Calculated properties

dissociation of adsorbed (CH3)2NNH2 to adsorbed N(CH3)2 and NH2 on the Ru(0001) surface with CH2CHCHCH2 preadsorbed at a coverage of 2.0 nm⁻², slab area 1.02 × 10⁻¹⁴ cm² per cell by optB88-vdW//rev-vdW-DF2 (remark: the same calculation in rev-vdW-DF2 missed its lab check on clean surfaces' barriers; any barrier to entering the layer is left out) → transition-state energy relative to the gas-phase reactant -1.08 eV
Mo(CH2CHCHCH2)3* → Mo(CH2CHCHCH2)2(CH2CHCCH2)* + H* on Mo(110) precovered with 9.1 NH/nm², slab area 1.75 × 10⁻¹⁴ cm² per cell by RPBE//rev-vdW-DF2 (remark: the layer has a lower arrangement that the search missed; any barrier to entering the layer is left out) → transition-state energy relative to the gas-phase reactant 1.46 eV
dissociation of Rh(acac)(CO)2* into Rh(CO)2* and acac* on Rh(111) holding 11.4 Al adatoms per nm², 1.57 nm² cell, acac: acetylacetonate by optB88-vdW//rev-vdW-DF2 (remark: the same calculation in rev-vdW-DF2 missed its lab check on clean surfaces' barriers; the layer has a lower arrangement that the search missed; the barrier may be far too high, as the path may not begin at the reactant's lowest pose; the surface itself rearranges; the layer rearranges into a higher form than its reference, and a lower one may exist; the search may have missed a lower arrangement of the layer) → transition-state energy relative to the gas-phase reactant -3.84 eV
elementary step (CH3)2NNH2* → N(CH3)2* + NH2* on Ir(111) at an Cl precoverage of 7.8 nm⁻², slab area 1.03 × 10⁻¹⁴ cm² per cell by r2SCAN+rVV10//rev-vdW-DF2 (remark: the same calculation in rev-vdW-DF2 missed its lab check on clean surfaces' barriers; the barrier may be too high, as the path starts above the reactants' lowest state; the saddle has no imaginary mode on a rigid slab; the layer rearranges into a higher form than its reference, and a lower one may exist; the search may have missed a lower arrangement of the layer; any barrier to entering the layer is left out) → transition-state energy relative to the gas-phase reactant 0.07 eV